DFT results

Calculations on rutile germanium oxide (initial symmetry Pnnm) with SCAN yield a ΔE relative to the rutile structure of -0.01 meV per atom.